Computed values

Compound & Symmetry & Theory & Remark & Result & experiment \\
\hline
FeGa2Al6 & P4/nbm & r2SCAN meta-GGA & - & maximum atomic magnetic moment μ$_{max}$ 1.17 μ_B; saturation magnetic polarisation J$_{s}$ 0.00 T; absolute DOS spin polarization at E$_{F}$ 0.00 %; lowest energy among non-FM spin configurations, referenced to FM -30 meV per magnetic atom & - \\
VNiTe$_{2}$ & P$\bar{3}$m1 & r²SCAN+rVV10 & the magnetic order is undecided & maximum atomic magnetic moment μ$_{max}$ 2.41 μ_B; saturation magnetic polarisation J$_{s}$ 0.00 T; absolute DOS spin polarization at E$_{F}$ 0.00 % & - \\
CuCaO$_{2}$ & P4/mmm & r2SCAN meta-GGA & - & maximum atomic magnetic moment μ$_{max}$ 0.47 μ_B; saturation magnetic polarisation J$_{s}$ 0.00 T; lowest energy among non-FM spin configurations, referenced to FM -40 meV per magnetic atom & ordered moment = 0.51 μB (for Cu) \\
CaCu5-type LaNi5 & P6/mmm & r2SCAN meta-GGA & - & maximum atomic magnetic moment μ$_{max}$ 0.49 μ_B; saturation magnetic polarisation J$_{s}$ 0.25 T; absolute DOS spin polarization at E$_{F}$ 56 %; lowest energy among non-FM spin configurations, referenced to FM 25 meV per magnetic atom & - \\
Pd$_{3}$GdAs$_{2}$ & C2/m & r2SCAN meta-GGA & the magnetic order is undecided & maximum atomic magnetic moment μ$_{max}$ 7.07 μ_B; saturation magnetic polarisation J$_{s}$ 0.00 T; absolute DOS spin polarization at E$_{F}$ 0.00 %; lowest energy among non-FM spin configurations, referenced to FM -1 meV per magnetic atom & - \\
Ho3Fe2Ni7 & R-3m & r2SCAN meta-GGA & 4f moments left out; the magnetic order is undecided & maximum atomic magnetic moment μ$_{max}$ 2.89 μ_B; saturation magnetic polarisation J$_{s}$ 0.00 T; absolute DOS spin polarization at E$_{F}$ 0.00 %; lowest energy among non-FM spin configurations, referenced to FM -3 meV per magnetic atom & - \\
MoCu$_{7}$Y$_{24}$O$_{48}$ & P1 & r²SCAN+U & the magnetic order is undecided & maximum atomic magnetic moment μ$_{max}$ 0.92 μ_B; saturation magnetic polarisation J$_{s}$ 0.03 T; lowest energy among non-FM spin configurations, referenced to FM 0.0 meV per magnetic atom & - \\
VSn$_{4}$Sr$_{23}$O$_{32}$ & Cmmm & r²SCANh & the magnetic order is undecided & maximum atomic magnetic moment μ$_{max}$ 2.40 μ_B; saturation magnetic polarisation J$_{s}$ 0.03 T & - \\